[LDA] Ge2Ga2O5 (P-3m1): electron band mass = 0.94 m₀
[WC+SOC] ordered K0.5Rb0.5H (P4/mmm) (remark: doubtful): electron band mass = 0.42 m₀
[PBE] ordered Si0.5Sn0.5 (R3m): electron band mass = 0.02 m₀
[PBEsol] Zr2SiN4 (Imma): electron band mass = 0.36 m₀
[PBEsol] CdSiN2 (Cm), in the unit cell of MnSiN2: electron band mass = 0.13 m₀
[PBEsol] HfTi3O8 (P-42m): electron band mass = 1.81 m₀
[PBE+D3(BJ)] ordered In0.5Ga0.5Se (R3m): electron band mass = 0.07 m₀
[optB88-vdW] 2H-WSSe (P6_3mc), under biaxial strain of -1% in the (0001) plane: electron band mass = 0.51 m₀
[r2SCAN] ordered ZnS0.5Se0.5 (Cm): electron band mass = 0.16 m₀
[rVV10] WMoTeSe3 (P1), -1% uniaxial strain parallel to [001] (remark: doubtful: it relaxed to a cell whose proportions differ from the given one's by over 8%): electron band mass = 0.58 m₀
[PBE] ordered Mg0.5Zn0.5Te (P-4m2), under biaxial strain of +0.8% in the (110) plane: electron band mass = 0.12 m₀
[r2SCAN] Al3As2Sb (Cm), under biaxial strain of +1% in the (001) plane: electron band mass = 0.35 m₀
[LDA] ordered Hf0.25Zr0.75S2 (P-43m): electron band mass = 0.31 m₀
[r2SCAN] thortveitite-type cadmium pyrovanadate: electron band mass = 1.53 m₀
[PBE] Sr2ZrPbO6 (P4mm), in the unit cell of Sr2ZrTiO6: electron band mass = 0.28 m₀
[PBEsol] MgCdSn2O6 (R3): electron band mass = 0.20 m₀
[PBE] beta-Ge3N4 (P63/m), -1% uniaxial strain along [0001]: electron band mass = 0.24 m₀
[PBEsol] Sc2In2AlN5 (C2/m), +1.5% uniaxial strain parallel to [010]: electron band mass = 0.53 m₀
[LDA] AlB3P4 (P-43m), +4.5% uniaxial strain parallel to [111]: electron band mass = 0.39 m₀
[GLLB-SC] AlPO4 (aluminum orthophosphate) (I-4), +1.2% uniaxial strain parallel to [110]: electron band mass = 0.61 m₀
[r2SCAN] PbSi5N8 (Pm): electron band mass = 0.57 m₀
[PBEsol] InGaAlP3 (P3m1), -2% biaxial strain in the (0001) plane: electron band mass = 0.35 m₀
[PBEsol] AlBN2 (P-4m2), +2% biaxial strain in the (110) plane (remark: doubtful): electron band mass = 0.42 m₀
[PBE] defect chalcopyrite HgGa2S4 (I-4), +1% uniaxial strain along [001]: electron band mass = 0.19 m₀